Crystal  System  Method  Remark  0 K dissociation energy [eV]
HfCl(NH$_{2}$) + NH$_{2}$⁺ product channel in the gas-phase dissociation of HfCl(NH$_{2}$)$_{2}$⁺  -  ωB97M-V//ωB97X-D3(BJ)  not checked against measurements; the spin-orbit correction may lower a closed shell slightly too much  9.05
gas-phase dissociation As(vinyl)3⁺ → As(vinyl)2⁺ + C2H3  -  ωB97M-V//ωB97X-D3(BJ)  not checked against measurements  2.34
the gas-phase dissociation Co(OH)⁻ → Co⁻ + OH  -  ωB97M-V//ωB97X-D3(BJ)  not checked against measurements  3.84
gas-phase dissociation BH2(NEt2)⁺ → BH(NEt2) + H⁺  -  ωB97M-V//ωB97X-D3(BJ)  not checked against measurements  9.14
gas-phase dissociation Ru(C6H6)(chd)⁺ → Ru(chd)⁺ + C6H6  chd: 1,3-cyclohexadiene  ωB97M-V//ωB97X-D3(BJ)  not checked against measurements  2.93
the gas-phase dissociation AlCpH⁺ → AlCp + H⁺  -  ωB97M-V//ωB97X-D3(BJ)  not checked against measurements  9.25
Sn(OH)2⁺ + H dissociation pathway of isolated SnH(OH)2⁺  -  ωB97M-V//ωB97X-D3(BJ)  not checked against measurements  2.74
breakup of the free In(SiH$_{3}$)⁺ cation into a neutral In atom and the fragment ion SiH$_{3}$⁺  -  ωB97M-V//ωB97X-D3(BJ)  not checked against measurements  2.87
gas-phase formation of NH$_{2}$⁻ from Zn(NH$_{2}$)⁻ by loss of atomic Zn  -  ωB97M-V//ωB97X-D3(BJ)  not checked against measurements  1.55
dissociation of gaseous GaClI$_{2}$⁺ into GaI$_{2}$ and Cl⁺  -  ωB97M-V//ωB97X-D3(BJ)  not checked against measurements  7.34
the gas-phase dissociation SiCl3(OPh)⁺ → SiCl3⁺ + OPh  -  ωB97M-V//ωB97X-D3(BJ)  not checked against measurements  3.48
LaCl$_{3}$ + NH$_{3}$⁺ product channel in the gas-phase dissociation of LaCl$_{3}$(NH$_{3}$)⁺  -  ωB97M-V//ωB97X-D3(BJ)  not checked against measurements  1.59